Relaxed structures from a DFT study of these cases:
- the Σ3 (22-1)/(001)[1-10] asymmetric tilt grain boundary in fcc Cu; pulled along its normal at 0 K with the lateral lattice held, 42-site bicrystal 2.5 Å across at its narrowest with boundaries 13 Å apart
- a perfect crystal of fcc Cu; in its smallest cell

They can include metastable forms, forms that only their symmetry keeps from distorting, and reference structures, such as a clean host or a free molecule. Many lattices were held, and may come from another functional. Learned potentials proposed many of the starting structures, and made any amorphous part.

A periodic cell (42 Cu atoms), relaxed in RPBE with the lattice held, which leaves a tensile stress of 10.2 GPa along z:
42
Lattice="2.6022 0 0 0 7.8066 0 0 2.6433 28.448" pbc="T T T"
Cu 1.95 2.134 1.061
Cu 1.948 7.321 1.134
Cu 1.95 4.751 1.2
Cu 0.648 3.371 3.068
Cu 1.948 0.933 3.347
Cu 0.648 6.257 3.28
Cu 1.947 4.637 5.069
Cu 0.645 2.132 5.362
Cu 1.945 7.41 5.541
Cu 0.644 5.759 7.177
Cu 1.946 3.324 7.388
Cu 0.643 0.839 7.619
Cu 1.943 6.964 9.238
Cu 0.643 4.478 9.471
Cu 1.944 2.042 9.679
Cu 0.646 8.201 11.316
Cu 1.946 5.671 11.493
Cu 0.645 3.162 11.787
Cu 0.645 6.87 13.508
Cu 1.948 1.545 13.578
Cu 1.946 4.432 13.787
Cu 0.646 3.051 15.655
Cu 0.649 8.287 15.723
Cu 0.645 5.667 15.794
Cu 1.949 1.831 17.686
Cu 1.948 4.411 17.714
Cu 1.948 7.037 17.71
Cu 0.647 3.181 19.685
Cu 0.649 5.786 19.684
Cu 0.649 8.392 19.681
Cu 1.949 4.543 21.664
Cu 1.949 7.145 21.659
Cu 1.951 9.748 21.664
Cu 0.649 3.299 23.645
Cu 0.649 5.904 23.64
Cu 0.649 8.504 23.639
Cu 1.951 4.66 25.62
Cu 1.95 7.266 25.617
Cu 1.949 9.86 25.623
Cu 0.648 3.408 27.594
Cu 0.649 6.034 27.59
Cu 0.648 8.614 27.618

A periodic cell (42 Cu atoms), relaxed in RPBE with the lattice held, which leaves a tensile stress of 12.8 GPa along z:
42
Lattice="2.6022 0 0 0 7.8066 0 0 2.6433 29.231" pbc="T T T"
Cu 1.944 2.146 1.093
Cu 1.943 4.755 1.22
Cu 1.945 7.329 1.16
Cu 0.641 3.389 3.156
Cu 1.94 0.945 3.433
Cu 0.642 6.263 3.354
Cu 1.943 4.653 5.223
Cu 0.641 2.143 5.5
Cu 1.944 7.414 5.669
Cu 0.643 5.783 7.392
Cu 1.945 3.326 7.59
Cu 0.646 0.829 7.8
Cu 1.945 6.98 9.516
Cu 0.646 4.482 9.728
Cu 1.945 2.026 9.927
Cu 0.645 8.201 11.648
Cu 1.948 5.666 11.817
Cu 0.646 3.158 12.094
Cu 0.648 6.863 13.886
Cu 1.947 1.546 13.964
Cu 1.946 4.418 14.162
Cu 0.644 3.05 16.096
Cu 0.643 5.661 16.223
Cu 0.648 8.282 16.159
Cu 1.947 1.826 18.172
Cu 1.946 4.413 18.203
Cu 1.945 7.031 18.194
Cu 0.645 3.179 20.226
Cu 0.645 5.785 20.226
Cu 0.645 8.389 20.221
Cu 1.945 4.542 22.259
Cu 1.945 7.145 22.254
Cu 1.946 9.747 22.261
Cu 0.644 3.301 24.294
Cu 0.642 5.904 24.29
Cu 0.646 8.506 24.289
Cu 1.944 4.662 26.323
Cu 1.944 7.267 26.323
Cu 1.945 9.864 26.327
Cu 0.643 6.034 28.345
Cu 0.644 3.415 28.356
Cu 0.643 8.621 28.375

A periodic cell (42 Cu atoms), relaxed in RPBE with the lattice held, which leaves a tensile stress of 14.9 GPa along z:
42
Lattice="2.6022 0 0 0 7.8066 0 0 2.6433 30.014" pbc="T T T"
Cu 1.949 2.148 1.118
Cu 1.945 4.748 1.23
Cu 1.943 7.33 1.18
Cu 0.644 3.397 3.232
Cu 0.641 6.272 3.43
Cu 1.945 0.949 3.518
Cu 1.944 4.657 5.367
Cu 0.641 2.15 5.639
Cu 1.939 7.422 5.807
Cu 0.639 5.798 7.595
Cu 1.941 3.325 7.794
Cu 0.639 0.824 7.993
Cu 1.94 6.986 9.787
Cu 0.64 4.485 9.988
Cu 1.942 2.011 10.185
Cu 0.64 8.191 11.972
Cu 1.944 5.66 12.141
Cu 0.644 3.152 12.413
Cu 0.647 6.859 14.263
Cu 1.944 1.545 14.362
Cu 1.947 4.411 14.544
Cu 0.653 3.054 16.543
Cu 0.638 8.278 16.603
Cu 0.637 5.654 16.663
Cu 1.949 1.823 18.664
Cu 1.944 4.414 18.7
Cu 1.938 7.027 18.682
Cu 0.648 3.178 20.769
Cu 0.64 5.783 20.77
Cu 0.641 8.385 20.765
Cu 1.938 7.142 22.848
Cu 1.948 4.541 22.856
Cu 1.947 9.744 22.856
Cu 0.651 3.299 24.944
Cu 0.64 5.903 24.938
Cu 0.642 8.504 24.936
Cu 1.945 4.661 27.025
Cu 1.94 7.267 27.024
Cu 1.951 9.864 27.028
Cu 0.646 3.416 29.111
Cu 0.642 6.03 29.093
Cu 0.645 8.621 29.128

A periodic cell (42 Cu atoms), relaxed in RPBE with the lattice held, which leaves a tensile stress of 16.6 GPa along z:
42
Lattice="2.6022 0 0 0 7.8066 0 0 2.6433 30.7969" pbc="T T T"
Cu 1.97 2.148 1.124
Cu 1.954 4.741 1.229
Cu 1.935 7.33 1.179
Cu 0.658 3.4 3.294
Cu 0.647 6.276 3.485
Cu 1.954 0.952 3.599
Cu 1.953 4.659 5.495
Cu 0.65 2.158 5.769
Cu 1.951 7.438 5.954
Cu 0.651 5.807 7.786
Cu 1.952 3.325 7.99
Cu 0.652 0.826 8.19
Cu 1.954 6.986 10.046
Cu 0.652 4.487 10.245
Cu 1.953 2.005 10.45
Cu 0.651 8.176 12.276
Cu 1.953 5.657 12.468
Cu 0.652 3.152 12.741
Cu 0.654 6.864 14.638
Cu 1.958 1.544 14.771
Cu 1.952 4.416 14.943
Cu 0.654 3.067 17.003
Cu 0.642 5.662 17.112
Cu 0.664 8.287 17.063
Cu 1.961 1.83 19.167
Cu 1.944 4.423 19.204
Cu 1.956 7.034 19.182
Cu 0.652 3.183 21.319
Cu 0.65 5.789 21.318
Cu 0.654 8.393 21.317
Cu 1.954 7.149 23.445
Cu 1.954 4.547 23.454
Cu 1.951 9.751 23.455
Cu 0.652 3.304 25.59
Cu 0.658 5.906 25.58
Cu 0.646 8.508 25.58
Cu 1.96 4.663 27.715
Cu 1.953 7.267 27.715
Cu 1.947 9.867 27.72
Cu 0.665 6.028 29.829
Cu 0.651 3.419 29.854
Cu 0.641 8.623 29.869

A periodic cell (1 Cu atom), relaxed in r2SCAN with the lattice held, which leaves a tensile stress of 0.9 GPa along z:
1
Lattice="-2.5334 0 0 1.2667 2.1112 -0.5971 1.2667 -1.2667 -1.7914" pbc="T T T"
Cu 0 0 0

A periodic cell (1 Cu atom), relaxed in r2SCAN with the lattice held, which leaves a tensile stress of 7.6 GPa along z:
1
Lattice="-2.5334 0 0 1.2667 2.1112 -0.615 1.2667 -1.2667 -1.8451" pbc="T T T"
Cu 0 0 0

A periodic cell (1 Cu atom), relaxed in r2SCAN with the lattice held, which leaves a tensile stress of 12.9 GPa along z:
1
Lattice="-2.5334 0 0 1.2667 2.1112 -0.633 1.2667 -1.2667 -1.8989" pbc="T T T"
Cu 0 0 0

A periodic cell (1 Cu atom), relaxed in r2SCAN with the lattice held, which leaves a tensile stress of 17.0 GPa along z:
1
Lattice="-2.5334 0 0 1.2667 2.1112 -0.6509 1.2667 -1.2667 -1.9526" pbc="T T T"
Cu 0 0 0

A periodic cell (1 Cu atom), relaxed in r2SCAN with the lattice held, which leaves a tensile stress of 20.1 GPa along z:
1
Lattice="-2.5334 0 0 1.2667 2.1112 -0.6688 1.2667 -1.2667 -2.0064" pbc="T T T"
Cu 0 0 0

A periodic cell (1 Cu atom), relaxed in r2SCAN with the lattice held, which leaves a tensile stress of 22.0 GPa along z:
1
Lattice="-2.5334 0 0 1.2667 2.1112 -0.6867 1.2667 -1.2667 -2.0601" pbc="T T T"
Cu 0 0 0

A periodic cell (1 Cu atom), relaxed in r2SCAN with the lattice held, which leaves a tensile stress of 23.0 GPa along z:
1
Lattice="-2.5334 0 0 1.2667 2.1112 -0.7046 1.2667 -1.2667 -2.1139" pbc="T T T"
Cu 0 0 0

A periodic cell (1 Cu atom), relaxed in r2SCAN with the lattice held, which leaves a tensile stress of 23.6 GPa along z:
1
Lattice="-2.5334 0 0 1.2667 2.1112 -0.7225 1.2667 -1.2667 -2.1676" pbc="T T T"
Cu 0 0 0

A periodic cell (1 Cu atom), relaxed in r2SCAN with the lattice held, which leaves a tensile stress of 23.8 GPa along z:
1
Lattice="-2.5334 0 0 1.2667 2.1112 -0.7404 1.2667 -1.2667 -2.2213" pbc="T T T"
Cu 0 0 0

A periodic cell (1 Cu atom), relaxed in r2SCAN with the lattice held, which leaves a tensile stress of 23.6 GPa along z:
1
Lattice="-2.5334 0 0 1.2667 2.1112 -0.7584 1.2667 -1.2667 -2.2751" pbc="T T T"
Cu 0 0 0

A periodic cell (1 Cu atom), relaxed in r2SCAN with the lattice held, which leaves a tensile stress of 23.0 GPa along z:
1
Lattice="-2.5334 0 0 1.2667 2.1112 -0.7763 1.2667 -1.2667 -2.3288" pbc="T T T"
Cu 0 0 0

A periodic cell (1 Cu atom), relaxed in r2SCAN with the lattice held, which leaves a tensile stress of 22.2 GPa along z:
1
Lattice="-2.5334 0 0 1.2667 2.1112 -0.7942 1.2667 -1.2667 -2.3826" pbc="T T T"
Cu 0 0 0

A periodic cell (1 Cu atom), relaxed in r2SCAN with the lattice held, which leaves a tensile stress of 23.7 GPa along z:
1
Lattice="-2.5334 0 0 1.2667 2.1112 -0.7449 1.2667 -1.2667 -2.2348" pbc="T T T"
Cu 0 0 0

A periodic cell (1 Cu atom), relaxed in PBEsol with the lattice held, which leaves a tensile stress of 0.9 GPa along z:
1
Lattice="-2.5238 0 0 1.2619 2.1032 -0.5949 1.2619 -1.2619 -1.7846" pbc="T T T"
Cu 0 0 0

A periodic cell (1 Cu atom), relaxed in PBEsol with the lattice held, which leaves a tensile stress of 7.7 GPa along z:
1
Lattice="-2.5238 0 0 1.2619 2.1032 -0.6127 1.2619 -1.2619 -1.8381" pbc="T T T"
Cu 0 0 0

A periodic cell (1 Cu atom), relaxed in PBEsol with the lattice held, which leaves a tensile stress of 13.2 GPa along z:
1
Lattice="-2.5238 0 0 1.2619 2.1032 -0.6306 1.2619 -1.2619 -1.8917" pbc="T T T"
Cu 0 0 0

A periodic cell (1 Cu atom), relaxed in PBEsol with the lattice held, which leaves a tensile stress of 17.5 GPa along z:
1
Lattice="-2.5238 0 0 1.2619 2.1032 -0.6484 1.2619 -1.2619 -1.9452" pbc="T T T"
Cu 0 0 0

A periodic cell (1 Cu atom), relaxed in PBEsol with the lattice held, which leaves a tensile stress of 20.6 GPa along z:
1
Lattice="-2.5238 0 0 1.2619 2.1032 -0.6663 1.2619 -1.2619 -1.9988" pbc="T T T"
Cu 0 0 0

A periodic cell (1 Cu atom), relaxed in PBEsol with the lattice held, which leaves a tensile stress of 22.6 GPa along z:
1
Lattice="-2.5238 0 0 1.2619 2.1032 -0.6841 1.2619 -1.2619 -2.0523" pbc="T T T"
Cu 0 0 0

A periodic cell (1 Cu atom), relaxed in PBEsol with the lattice held, which leaves a tensile stress of 23.8 GPa along z:
1
Lattice="-2.5238 0 0 1.2619 2.1032 -0.7019 1.2619 -1.2619 -2.1058" pbc="T T T"
Cu 0 0 0

A periodic cell (1 Cu atom), relaxed in PBEsol with the lattice held, which leaves a tensile stress of 24.5 GPa along z:
1
Lattice="-2.5238 0 0 1.2619 2.1032 -0.7198 1.2619 -1.2619 -2.1594" pbc="T T T"
Cu 0 0 0

A periodic cell (1 Cu atom), relaxed in PBEsol with the lattice held, which leaves a tensile stress of 24.8 GPa along z:
1
Lattice="-2.5238 0 0 1.2619 2.1032 -0.7376 1.2619 -1.2619 -2.2129" pbc="T T T"
Cu 0 0 0

A periodic cell (1 Cu atom), relaxed in PBEsol with the lattice held, which leaves a tensile stress of 24.3 GPa along z:
1
Lattice="-2.5238 0 0 1.2619 2.1032 -0.7733 1.2619 -1.2619 -2.32" pbc="T T T"
Cu 0 0 0

A periodic cell (1 Cu atom), relaxed in PBEsol with the lattice held, which leaves a tensile stress of 23.7 GPa along z:
1
Lattice="-2.5238 0 0 1.2619 2.1032 -0.7912 1.2619 -1.2619 -2.3735" pbc="T T T"
Cu 0 0 0

A periodic cell (1 Cu atom), relaxed in PBEsol with the lattice held, which leaves a tensile stress of 24.8 GPa along z:
1
Lattice="-2.5238 0 0 1.2619 2.1032 -0.751 1.2619 -1.2619 -2.2531" pbc="T T T"
Cu 0 0 0

A periodic cell (1 Cu atom), relaxed in RPBE with the lattice held, which leaves a tensile stress of 0.8 GPa along z:
1
Lattice="-2.6022 0 0 1.3011 2.1685 -0.6133 1.3011 -1.3011 -1.84" pbc="T T T"
Cu 0 0 0

A periodic cell (1 Cu atom), relaxed in RPBE with the lattice held, which leaves a tensile stress of 5.8 GPa along z:
1
Lattice="-2.6022 0 0 1.3011 2.1685 -0.6317 1.3011 -1.3011 -1.8952" pbc="T T T"
Cu 0 0 0

A periodic cell (1 Cu atom), relaxed in RPBE with the lattice held, which leaves a tensile stress of 9.9 GPa along z:
1
Lattice="-2.6022 0 0 1.3011 2.1685 -0.6501 1.3011 -1.3011 -1.9504" pbc="T T T"
Cu 0 0 0

A periodic cell (1 Cu atom), relaxed in RPBE with the lattice held, which leaves a tensile stress of 13.0 GPa along z:
1
Lattice="-2.6022 0 0 1.3011 2.1685 -0.6685 1.3011 -1.3011 -2.0056" pbc="T T T"
Cu 0 0 0

A periodic cell (1 Cu atom), relaxed in RPBE with the lattice held, which leaves a tensile stress of 15.3 GPa along z:
1
Lattice="-2.6022 0 0 1.3011 2.1685 -0.6869 1.3011 -1.3011 -2.0608" pbc="T T T"
Cu 0 0 0

A periodic cell (1 Cu atom), relaxed in RPBE with the lattice held, which leaves a tensile stress of 16.7 GPa along z:
1
Lattice="-2.6022 0 0 1.3011 2.1685 -0.7053 1.3011 -1.3011 -2.116" pbc="T T T"
Cu 0 0 0

A periodic cell (1 Cu atom), relaxed in RPBE with the lattice held, which leaves a tensile stress of 17.6 GPa along z:
1
Lattice="-2.6022 0 0 1.3011 2.1685 -0.7237 1.3011 -1.3011 -2.1712" pbc="T T T"
Cu 0 0 0

A periodic cell (1 Cu atom), relaxed in RPBE with the lattice held, which leaves a tensile stress of 18.0 GPa along z:
1
Lattice="-2.6022 0 0 1.3011 2.1685 -0.7421 1.3011 -1.3011 -2.2264" pbc="T T T"
Cu 0 0 0

A periodic cell (1 Cu atom), relaxed in RPBE with the lattice held, which leaves a tensile stress of 18.0 GPa along z:
1
Lattice="-2.6022 0 0 1.3011 2.1685 -0.7789 1.3011 -1.3011 -2.3368" pbc="T T T"
Cu 0 0 0

A periodic cell (1 Cu atom), relaxed in RPBE with the lattice held, which leaves a tensile stress of 17.6 GPa along z:
1
Lattice="-2.6022 0 0 1.3011 2.1685 -0.7973 1.3011 -1.3011 -2.392" pbc="T T T"
Cu 0 0 0

A periodic cell (1 Cu atom), relaxed in RPBE with the lattice held, which leaves a tensile stress of 17.0 GPa along z:
1
Lattice="-2.6022 0 0 1.3011 2.1685 -0.8157 1.3011 -1.3011 -2.4472" pbc="T T T"
Cu 0 0 0

A periodic cell (1 Cu atom), relaxed in RPBE with the lattice held, which leaves a tensile stress of 18.1 GPa along z:
1
Lattice="-2.6022 0 0 1.3011 2.1685 -0.7697 1.3011 -1.3011 -2.3092" pbc="T T T"
Cu 0 0 0

A periodic cell (1 Cu atom), relaxed in RPBE with the lattice held, which leaves a tensile stress of 18.2 GPa along z:
1
Lattice="-2.6022 0 0 1.3011 2.1685 -0.7651 1.3011 -1.3011 -2.2954" pbc="T T T"
Cu 0 0 0

A periodic cell (1 Cu atom), relaxed in r2SCAN with the lattice held, which leaves a tensile stress of 0.8 GPa along z:
1
Lattice="2.5334 0 0 -1.2667 1.2667 -1.7914 0 2.5334 0" pbc="T T T"
Cu 0 0 0

A periodic cell (1 Cu atom), relaxed in r2SCAN with the lattice held, which leaves a tensile stress of 6.1 GPa along z:
1
Lattice="2.5334 0 0 -1.2667 1.2667 -1.8451 0 2.5334 0" pbc="T T T"
Cu 0 0 0

A periodic cell (1 Cu atom), relaxed in r2SCAN with the lattice held, which leaves a tensile stress of 10.9 GPa along z:
1
Lattice="2.5334 0 0 -1.2667 1.2667 -1.8989 0 2.5334 0" pbc="T T T"
Cu 0 0 0

A periodic cell (1 Cu atom), relaxed in r2SCAN with the lattice held, which leaves a tensile stress of 14.8 GPa along z:
1
Lattice="2.5334 0 0 -1.2667 1.2667 -1.9526 0 2.5334 0" pbc="T T T"
Cu 0 0 0

A periodic cell (1 Cu atom), relaxed in r2SCAN with the lattice held, which leaves a tensile stress of 18.1 GPa along z:
1
Lattice="2.5334 0 0 -1.2667 1.2667 -2.0064 0 2.5334 0" pbc="T T T"
Cu 0 0 0

A periodic cell (1 Cu atom), relaxed in r2SCAN with the lattice held, which leaves a tensile stress of 20.7 GPa along z:
1
Lattice="2.5334 0 0 -1.2667 1.2667 -2.0601 0 2.5334 0" pbc="T T T"
Cu 0 0 0

A periodic cell (1 Cu atom), relaxed in r2SCAN with the lattice held, which leaves a tensile stress of 22.9 GPa along z:
1
Lattice="2.5334 0 0 -1.2667 1.2667 -2.1139 0 2.5334 0" pbc="T T T"
Cu 0 0 0

A periodic cell (1 Cu atom), relaxed in r2SCAN with the lattice held, which leaves a tensile stress of 24.6 GPa along z:
1
Lattice="2.5334 0 0 -1.2667 1.2667 -2.1676 0 2.5334 0" pbc="T T T"
Cu 0 0 0

A periodic cell (1 Cu atom), relaxed in r2SCAN with the lattice held, which leaves a tensile stress of 26.0 GPa along z:
1
Lattice="2.5334 0 0 -1.2667 1.2667 -2.2213 0 2.5334 0" pbc="T T T"
Cu 0 0 0

A periodic cell (1 Cu atom), relaxed in r2SCAN with the lattice held, which leaves a tensile stress of 27.0 GPa along z:
1
Lattice="2.5334 0 0 -1.2667 1.2667 -2.2751 0 2.5334 0" pbc="T T T"
Cu 0 0 0

A periodic cell (1 Cu atom), relaxed in r2SCAN with the lattice held, which leaves a tensile stress of 27.4 GPa along z:
1
Lattice="2.5334 0 0 -1.2667 1.2667 -2.3288 0 2.5334 0" pbc="T T T"
Cu 0 0 0

A periodic cell (1 Cu atom), relaxed in r2SCAN with the lattice held, which leaves a tensile stress of 27.2 GPa along z:
1
Lattice="2.5334 0 0 -1.2667 1.2667 -2.4363 0 2.5334 0" pbc="T T T"
Cu 0 0 0

A periodic cell (1 Cu atom), relaxed in r2SCAN with the lattice held, which leaves a tensile stress of 26.7 GPa along z:
1
Lattice="2.5334 0 0 -1.2667 1.2667 -2.4901 0 2.5334 0" pbc="T T T"
Cu 0 0 0

A periodic cell (1 Cu atom), relaxed in r2SCAN with the lattice held, which leaves a tensile stress of 25.9 GPa along z:
1
Lattice="2.5334 0 0 -1.2667 1.2667 -2.5438 0 2.5334 0" pbc="T T T"
Cu 0 0 0

A periodic cell (1 Cu atom), relaxed in r2SCAN with the lattice held, which leaves a tensile stress of 27.4 GPa along z:
1
Lattice="2.5334 0 0 -1.2667 1.2667 -2.4094 0 2.5334 0" pbc="T T T"
Cu 0 0 0

A periodic cell (1 Cu atom), relaxed in r2SCAN with the lattice held, which leaves a tensile stress of 27.5 GPa along z:
1
Lattice="2.5334 0 0 -1.2667 1.2667 -2.396 0 2.5334 0" pbc="T T T"
Cu 0 0 0

A periodic cell (1 Cu atom), relaxed in PBEsol with the lattice held, which leaves a tensile stress of 0.8 GPa along z:
1
Lattice="2.5238 0 0 -1.2619 1.2619 -1.7846 0 2.5238 0" pbc="T T T"
Cu 0 0 0

A periodic cell (1 Cu atom), relaxed in PBEsol with the lattice held, which leaves a tensile stress of 6.3 GPa along z:
1
Lattice="2.5238 0 0 -1.2619 1.2619 -1.8381 0 2.5238 0" pbc="T T T"
Cu 0 0 0

A periodic cell (1 Cu atom), relaxed in PBEsol with the lattice held, which leaves a tensile stress of 11.2 GPa along z:
1
Lattice="2.5238 0 0 -1.2619 1.2619 -1.8917 0 2.5238 0" pbc="T T T"
Cu 0 0 0

A periodic cell (1 Cu atom), relaxed in PBEsol with the lattice held, which leaves a tensile stress of 15.3 GPa along z:
1
Lattice="2.5238 0 0 -1.2619 1.2619 -1.9452 0 2.5238 0" pbc="T T T"
Cu 0 0 0

A periodic cell (1 Cu atom), relaxed in PBEsol with the lattice held, which leaves a tensile stress of 18.7 GPa along z:
1
Lattice="2.5238 0 0 -1.2619 1.2619 -1.9988 0 2.5238 0" pbc="T T T"
Cu 0 0 0

A periodic cell (1 Cu atom), relaxed in PBEsol with the lattice held, which leaves a tensile stress of 21.4 GPa along z:
1
Lattice="2.5238 0 0 -1.2619 1.2619 -2.0523 0 2.5238 0" pbc="T T T"
Cu 0 0 0

A periodic cell (1 Cu atom), relaxed in PBEsol with the lattice held, which leaves a tensile stress of 23.6 GPa along z:
1
Lattice="2.5238 0 0 -1.2619 1.2619 -2.1058 0 2.5238 0" pbc="T T T"
Cu 0 0 0

A periodic cell (1 Cu atom), relaxed in PBEsol with the lattice held, which leaves a tensile stress of 25.5 GPa along z:
1
Lattice="2.5238 0 0 -1.2619 1.2619 -2.1594 0 2.5238 0" pbc="T T T"
Cu 0 0 0

A periodic cell (1 Cu atom), relaxed in PBEsol with the lattice held, which leaves a tensile stress of 26.9 GPa along z:
1
Lattice="2.5238 0 0 -1.2619 1.2619 -2.2129 0 2.5238 0" pbc="T T T"
Cu 0 0 0

A periodic cell (1 Cu atom), relaxed in PBEsol with the lattice held, which leaves a tensile stress of 27.9 GPa along z:
1
Lattice="2.5238 0 0 -1.2619 1.2619 -2.2665 0 2.5238 0" pbc="T T T"
Cu 0 0 0

A periodic cell (1 Cu atom), relaxed in PBEsol with the lattice held, which leaves a tensile stress of 28.5 GPa along z:
1
Lattice="2.5238 0 0 -1.2619 1.2619 -2.32 0 2.5238 0" pbc="T T T"
Cu 0 0 0

A periodic cell (1 Cu atom), relaxed in PBEsol with the lattice held, which leaves a tensile stress of 28.4 GPa along z:
1
Lattice="2.5238 0 0 -1.2619 1.2619 -2.4271 0 2.5238 0" pbc="T T T"
Cu 0 0 0

A periodic cell (1 Cu atom), relaxed in PBEsol with the lattice held, which leaves a tensile stress of 28.0 GPa along z:
1
Lattice="2.5238 0 0 -1.2619 1.2619 -2.4806 0 2.5238 0" pbc="T T T"
Cu 0 0 0

A periodic cell (1 Cu atom), relaxed in PBEsol with the lattice held, which leaves a tensile stress of 27.3 GPa along z:
1
Lattice="2.5238 0 0 -1.2619 1.2619 -2.5341 0 2.5238 0" pbc="T T T"
Cu 0 0 0

A periodic cell (1 Cu atom), relaxed in PBEsol with the lattice held, which leaves a tensile stress of 28.6 GPa along z:
1
Lattice="2.5238 0 0 -1.2619 1.2619 -2.3869 0 2.5238 0" pbc="T T T"
Cu 0 0 0

A periodic cell (1 Cu atom), relaxed in RPBE with the lattice held, which leaves a tensile stress of 0.7 GPa along z:
1
Lattice="2.6022 0 0 -1.3011 1.3011 -1.84 0 2.6022 0" pbc="T T T"
Cu 0 0 0

A periodic cell (1 Cu atom), relaxed in RPBE with the lattice held, which leaves a tensile stress of 4.8 GPa along z:
1
Lattice="2.6022 0 0 -1.3011 1.3011 -1.8952 0 2.6022 0" pbc="T T T"
Cu 0 0 0

A periodic cell (1 Cu atom), relaxed in RPBE with the lattice held, which leaves a tensile stress of 8.4 GPa along z:
1
Lattice="2.6022 0 0 -1.3011 1.3011 -1.9504 0 2.6022 0" pbc="T T T"
Cu 0 0 0

A periodic cell (1 Cu atom), relaxed in RPBE with the lattice held, which leaves a tensile stress of 11.5 GPa along z:
1
Lattice="2.6022 0 0 -1.3011 1.3011 -2.0056 0 2.6022 0" pbc="T T T"
Cu 0 0 0

A periodic cell (1 Cu atom), relaxed in RPBE with the lattice held, which leaves a tensile stress of 14.0 GPa along z:
1
Lattice="2.6022 0 0 -1.3011 1.3011 -2.0608 0 2.6022 0" pbc="T T T"
Cu 0 0 0

A periodic cell (1 Cu atom), relaxed in RPBE with the lattice held, which leaves a tensile stress of 16.1 GPa along z:
1
Lattice="2.6022 0 0 -1.3011 1.3011 -2.116 0 2.6022 0" pbc="T T T"
Cu 0 0 0

A periodic cell (1 Cu atom), relaxed in RPBE with the lattice held, which leaves a tensile stress of 17.7 GPa along z:
1
Lattice="2.6022 0 0 -1.3011 1.3011 -2.1712 0 2.6022 0" pbc="T T T"
Cu 0 0 0

A periodic cell (1 Cu atom), relaxed in RPBE with the lattice held, which leaves a tensile stress of 19.1 GPa along z:
1
Lattice="2.6022 0 0 -1.3011 1.3011 -2.2264 0 2.6022 0" pbc="T T T"
Cu 0 0 0

A periodic cell (1 Cu atom), relaxed in RPBE with the lattice held, which leaves a tensile stress of 20.1 GPa along z:
1
Lattice="2.6022 0 0 -1.3011 1.3011 -2.2816 0 2.6022 0" pbc="T T T"
Cu 0 0 0

A periodic cell (1 Cu atom), relaxed in RPBE with the lattice held, which leaves a tensile stress of 20.8 GPa along z:
1
Lattice="2.6022 0 0 -1.3011 1.3011 -2.3368 0 2.6022 0" pbc="T T T"
Cu 0 0 0

A periodic cell (1 Cu atom), relaxed in RPBE with the lattice held, which leaves a tensile stress of 21.1 GPa along z:
1
Lattice="2.6022 0 0 -1.3011 1.3011 -2.392 0 2.6022 0" pbc="T T T"
Cu 0 0 0

A periodic cell (1 Cu atom), relaxed in RPBE with the lattice held, which leaves a tensile stress of 21.0 GPa along z:
1
Lattice="2.6022 0 0 -1.3011 1.3011 -2.4472 0 2.6022 0" pbc="T T T"
Cu 0 0 0

A periodic cell (1 Cu atom), relaxed in RPBE with the lattice held, which leaves a tensile stress of 20.8 GPa along z:
1
Lattice="2.6022 0 0 -1.3011 1.3011 -2.5024 0 2.6022 0" pbc="T T T"
Cu 0 0 0

A periodic cell (1 Cu atom), relaxed in RPBE with the lattice held, which leaves a tensile stress of 20.4 GPa along z:
1
Lattice="2.6022 0 0 -1.3011 1.3011 -2.5576 0 2.6022 0" pbc="T T T"
Cu 0 0 0

A periodic cell (1 Cu atom), relaxed in RPBE with the lattice held, which leaves a tensile stress of 21.1 GPa along z:
1
Lattice="2.6022 0 0 -1.3011 1.3011 -2.4334 0 2.6022 0" pbc="T T T"
Cu 0 0 0
